Computed values

formula  symmetry  case  theory  remark  A_iso(²⁹Si) [MHz]  b(²⁹Si) (A∥ = a + 2b) [MHz]
Si-I  -  Ge(Si)-C(i) complex, charge -1, spin 1/2, about Cs symmetry, nucleus: Si with 1 C at 1.76 Å and 2 Si at 2.28 Å, with the most spin  hybrid DFT (HSE06)  the isotropic part lacks core polarization  -125  -42.4
α-quartz SiO2  -  N(O)-P(Si) complex, charge -1, spin 1/2, about C1 symmetry, nucleus: Si with 4 O at 1.60 to 1.63 Å, 2.98 Å from the atom with the most spin  hybrid DFT (HSE06)  this charge is never the stable one; the isotropic part lacks core polarization  12.9  0.53
β-Si3N4  P63/m  Ti on Si's site, charge -2, spin 1, about Cs symmetry, nucleus: Si with 4 N at 1.63 to 1.76 Å, 3.0 Å from the atom with the most spin, mean of 2 alike  PBEsol on HSE06 geometries  the isotropic part lacks core polarization  -24.1  -0.77
3C-SiC  F-43m, #216  O(C)-V(Si) complex, 3C polytype, charge -1, spin 1/2, about Cs symmetry, nucleus: Si with 4 C at 1.83 to 1.91 Å, 1.83 Å from the atom with the most spin  hybrid DFT (HSE06)  the isotropic part lacks core polarization  29.9  0.61